Formula; Case; Functional; Remark; Result
a-InGaZnO4; "O atom (bonded to 1 In and 1 Ga; 3.37 Å from the defect) at interstitial H (charge -1; as H on metal; nearest metals Zn at 1.7 Å, Zn at 1.7 Å, Ga at 2.8 Å, Zn at 3.4 Å and Ga at 3.5 Å)"; DFT (r2SCAN); "such values missed their lab check; a learned potential made the glass; usually not the lowest form at this charge; includes a lasting rearrangement of the glass"; "¹⁷O quadrupolar coupling constant C_Q -5.67 MHz; quadrupolar asymmetry 0.53"
α-quartz SiO2; Al-C pair (Al_Si–C_Si), charge +1, spin 1, about C1 symmetry, nucleus: O with 1 Si at 1.68 Å and 1 Al at 1.81 Å, 4.07 Å from the atom with the most spin; hybrid DFT (HSE06); -; "smallest-magnitude principal value of the ¹⁷O hyperfine tensor 32.5 MHz; principal component of A(¹⁷O) with the second-largest magnitude 33.0 MHz; largest-magnitude principal value of the ¹⁷O hyperfine tensor -132 MHz; A_iso^core(¹⁷O) 45.8 MHz"
amorphous Si3N4 with 4.3 NH2 and 4.3 NH per 100 Å² of surface; "reaction [C2H3O2]* + MoCl5 → Cl* + [C2H3O2]MoCl4 at a full inhibitor layer of acetic acid (bound by AcOH + NH2* → C2H3O2* + NH3; 4.3 per nm²), less one molecule per cell,, A = 1.16 nm² per cell"; r²SCAN+rVV10; "one patch of a glass that a learned potential made; the slab has a lower form"; "reacting Mo-O distance at the transition state 2.12 Å; reacting Cl-Si distance at the transition state 2.72 Å; reacting Mo-Cl distance at the transition state 2.33 Å; reacting O-Si distance at the transition state 2.39 Å"
the reaction CCH2CH2CCCHCHC* → CCHCH2CCCHCHC* + H* on Ru(0001); -; harmonic transition-state theory on RPBE//rev-vdW-DF2; -; "base-10 logarithm of the forward reaction rate constant in s⁻¹ at 200 °C 6.9; base-10 logarithm of the forward reaction rate constant in s⁻¹ at 300 °C 8.0; base-10 logarithm of the forward reaction rate constant in s⁻¹ at 400 °C 8.7; log10(k_rev/s⁻¹) at 300 °C, per site at unit coverages 7.2"
non-crystalline HfO2 with 6.7 surface OH groups per square nanometer; "reaction O-H* + HfCp(NMe2)3 → O-Hf(C5H5)(NMe2)2* + HNMe2 (HfCp(NMe2)3 = (cyclopentadienyl)tris(dimethylamido)hafnium) at a full inhibitor layer of butyltrihydroxysilane (bound by Si(nBu)(OH)3 + OH* → SiC4H11O3* + H2O; 4.2 per nm²), surface cell area 1.19 nm², p = 10 Pa"; transition-state theory on r²SCAN+rVV10; "not checked against measurements; from a constrained structure, not a true saddle; one patch of a glass that a learned potential made; the reference layer relaxed to a lower form; with estimated vibrations"; "log₁₀ of the Arrhenius prefactor for the surface reaction starting from the adsorbed state, in s⁻¹, at 250 °C 8.1; log10 of the first-order rate constant for reaction of the adsorbed species, in s⁻¹, at 250 °C -59.3"
monoclinic Ga2O3; Au hopping between interstitial positions, path: the lowest for long-range travel along one line, charge +1; DFT (r2SCAN); not checked against measurements; "lowest principal component of the activation elastic dipole tensor, transition state minus the orientation average of the ground state (positive if the crystal expands) -3.0 eV; intermediate principal value of the saddle-point elastic dipole tensor relative to the orientation-averaged ground state (positive = expansive) -0.3 eV; largest eigenvalue of ΔPij = Pij(saddle) − ⟨Pij(ground state)⟩ averaged over orientations (positive for lattice expansion) 3.7 eV"
bare Mo(110); "reaction EtOH → OEt* + H* (by O-H scission; EtOH = ethanol), 1.12 nm² cell, gas at 10 Pa"; transition-state theory on optB88-vdW//r²SCAN+rVV10; r2SCAN+rVV10 missed its lab check on sticking probabilities; "base-10 logarithm of the per-site net rate in s⁻¹ at 150 °C, assuming no competing reactions 4.6; base-10 logarithm of the per-site net rate in s⁻¹ at 250 °C, assuming no competing reactions 4.5; base-10 logarithm of the per-site net rate in s⁻¹ at 350 °C, assuming no competing reactions 4.5; base-10 logarithm of the per-site net rate in s⁻¹ at 450 °C, assuming no competing reactions 4.5"
Si; interstitial Tc atom, charge +1, atom: Si with 4 Si at 2.33 to 2.40 Å and 1 Tc at 2.43 Å, 2.4 Å from the defect; r²SCAN ΔSCF; "such values missed their lab check; one k-point can split like atoms by about 0.3 eV; the frozen core may make Si's shifts 10 to 20% too large"; "Si 2p XPS chemical shift relative to the defect-free host 0.65 eV; initial-state contribution to the Si 2p core-level shift relative to the perfect crystal 0.81 eV; final-state term of the Si 2p CLS (referenced to the defect-free bulk) -0.16 eV"